rhombohedral Ni₇Te₆O₁₈Cl₂ in R3̄ by r2SCAN+U → electron effective mass in the ab plane 5.5 m₀, c-axis electron effective mass 8.7 m₀
trigonal Sr₂PoBr₂ in P3̄m1 by r2SCAN+rVV10 → ΔE(VB1–VB2) 0.00 eV
NaRhSi2O6 in C2/c by DFT-r2SCAN → formation energy -2.3 eV per atom
triclinic PuTlH₂Br₈ in P1̄ by r2SCAN+rVV10 → computed Eg^dir 0.56 eV, computed band gap including spin-orbit coupling 0.60 eV
FeKCs₂F₆ double perovskite by r2SCAN+U → B/G 2.02, longitudinal acoustic velocity 3.95 km/s, transverse speed of sound 2.16 km/s, mean sound velocity vm 2.41 km/s, Debye temperature (ΘD) 271 K, glass limit of κ_lat 0.66 W/m-K
tetragonal In₂Ag₉Mg in P4/mmm by DFT-r2SCAN → CIE L* 92, CIELAB a* 0.00, color parameter b* 17, CIELAB chroma C* 17
tetragonal PdFeTeO₆ in P4₂nm by r2SCAN+U → n(Fe 3d) per atom summed over filled states 5.6, occupied Fe 3d band centre relative to the VBM -6.87 eV, n(Pd 4d) per atom summed over filled states 8.1, occupied Pd 4d band centre relative to the VBM -3.68 eV, n(Te 5s) per atom summed over filled states 0.7, occupied Te 5s band centre relative to the VBM -11.25 eV
tetragonal Au₃Ca₄As in I4/mmm by DFT-r2SCAN → orbital-resolved DOS at EF for Ca 3d (eV⁻¹ per Ca atom) 0.44, orbital-resolved DOS at EF for Au 5d (eV⁻¹ per Au atom) 0.038, orbital-resolved DOS at EF for As 4s (eV⁻¹ per As atom) 0.021, orbital-resolved DOS at EF for As 4p (eV⁻¹ per As atom) 0.19
cubic UAlBa₂O₆ in Fm3̄m by r2SCAN+U → NN Al–O separation 1.96 angstrom, NN U–O separation 2.16 angstrom, NN Ba–O separation 2.91 angstrom
cubic PuYTl₂O₆ in Fm3̄m by DFT-r2SCAN → magnetic moment per atom 0.0 μB/atom
VRu2Ir in Imm2 by DFT-r2SCAN → site-resolved magnetic moment (V) 0.28 μB, site-resolved magnetic moment (Ru) -0.03 μB
orthorhombic CuCaBaSb₂ in Cmc2₁ by DFT-HSE06 → computed energy band gap 0.0 eV
triclinic Ti₂ON₂ in P1 by DFT-r2SCAN → hull distance 63 meV atom⁻¹, cohesive energy 6.49 eV per atom, density ρ 4.43 g/cc
orthorhombic AuTm in Cmcm by DFT-r2SCAN → ħω_p 4.13 eV, vF,rms 4.73 ×10⁵ m/s, ρλ 14.7 ×10⁻¹⁶ Ω m², minimum unscreened plasma frequency 3.78 eV, ωp,max 4.39 eV, best-axis ρλ 13.4 ×10⁻¹⁶ Ω m²
C18H24N2O4 in P-1 by r2SCAN+rVV10 → n(C 2p) per atom summed over filled states 2.8, occupied C 2p band centre relative to the VBM -4.16 eV, n(H 1s) per atom summed over filled states 0.7, occupied H 1s band centre relative to the VBM -4.69 eV, n(O 2p) per atom summed over filled states 4.7, occupied O 2p band centre relative to the VBM -3.05 eV
PbNpF6 in Fm-3m by DFT-r2SCAN → electron effective mass mn* (density of states) 28 m₀, effective density of states at the conduction band edge at 300 K 3.7e+21 cm⁻³, energy separation to the next conduction band of the same spin 0.04 eV, energy of the opposite-spin conduction band minimum above the CBM 0.24 eV, valence-band density-of-states effective mass 45 m₀, hole effective density of states (Nv) at 300 K 7.6e+21 cm⁻³